1. HfSeTe [P3m1], sheet, 4 layers: PBE+D3(BJ) cleaving energy 0.48 J/m²
2. rhombohedral Sb₂Te₃ [R-3m], atomically thin sheet, 1-layer slab: PBE+D3(BJ) cleaving energy 0.48 J/m²
3. monoclinic HfVS₄ [P2/m], atomically thin sheet, 2-layer slab: PBE+D3(BJ) cleaving energy 0.52 J/m²
4. ReSTe [P63mc], sheet, 2 layers: PBE+rVV10L cleaving energy 0.42 J/m²
5. monoclinic TeSeO₆ [C2], atomically thin sheet, 1-layer slab: r2SCAN+D3(BJ) cleaving energy 0.26 J/m²
6. monoclinic InGaSe₂ [Cm], atomically thin sheet, 1-layer slab: rVV10 cleaving energy 0.41 J/m²
7. Ga2TeSe [P63mc], sheet, 3 layers: PBE+D3(BJ) cleaving energy 0.32 J/m²
8. rhombohedral WSSe [R3m], atomically thin sheet, 4-layer slab: LDA cleaving energy 0.27 J/m²
9. rhombohedral GeBi₂Se₄ [R3m], atomically thin sheet, 2-layer slab: r2SCAN+rVV10 cleaving energy 0.36 J/m²
10. InGa5Te6 [Cm], sheet, 1 layer: SevenNet-0+D3(BJ) (machine-learned potential) cleaving energy 0.31 J/m²
11. hexagonal PbHgSeTe [P6₃mc], atomically thin sheet, 2-layer slab: PBE+D3(BJ) cleaving energy 0.33 J/m²
12. chloromagnesite (MgCl₂), atomically thin sheet, 1-layer slab: PET-OMat-S+D3(BJ) (machine-learned potential) cleaving energy 0.20 J/m²
13. monoclinic TiSnS₄ [P2/m], atomically thin sheet, 2-layer slab: PBE+D3(BJ) cleaving energy 0.42 J/m²
14. hexagonal BiVC₂ [P6₃mc], atomically thin sheet, 1-layer slab: PET-OMat-S+D3(BJ) (machine-learned potential) cleaving energy 0.63 J/m²
15. beta-InSe [P63/mmc], sheet, 1 layer: LDA cleaving energy 0.16 J/m²
16. monoclinic WMoS₃Se [Cm], atomically thin sheet, 2-layer slab: PBE+D3(BJ) cleaving energy 0.58 J/m²